## pristine tungsten (100) surface, one impact of a neutral 15 eV He atom, incident along the normal, on a line that passes 0.93 Å from W at the top and 1.44 Å from W 1.5 Å below the top, slab at 0 K, depths below the host's highest atom, negative above it
r2SCAN molecular dynamics results
remark: one trajectory, not a mean
E_kin of the slab at 101.9 fs: 0.64 eV

## bare Pt(111), one impact of a neutral 4 eV Xe atom, incident at 45° from the normal, on a line that passes 1.37 Å from Pt at the top and 0.74 Å from Pt at the top, slab at 0 K, depths below the host's highest atom, negative above it
r2SCAN molecular dynamics results
remark: one trajectory, not a mean
E_kin of the slab at 1.3 fs: 0.00 eV
E_kin of the slab at 27.2 fs: 0.00 eV
E_kin of the slab at 53.7 fs: 0.00 eV
E_kin of the slab at 80.2 fs: 0.00 eV
E_kin of the slab at 107.3 fs: 0.01 eV
E_kin of the slab at 136.3 fs: 0.18 eV

## Si(100)-(2×1), with one F on each dimer atom, one impact of a neutral 5 eV H atom, incident along the normal, on a line that passes 1.31 Å from Si 2.5 Å below the top and 0.63 Å from Si 3.9 Å below the top, slab at 0 K, depths below the host's highest atom, negative above it
r2SCAN molecular dynamics results
remark: one trajectory, not a mean
E_kin of the slab at 0.3 fs: 0.00 eV
E_kin of the slab at 2.3 fs: 0.00 eV
E_kin of the slab at 4.4 fs: 0.00 eV
E_kin of the slab at 6.4 fs: 0.00 eV
E_kin of the slab at 8.5 fs: 0.00 eV
E_kin of the slab at 10.5 fs: 0.00 eV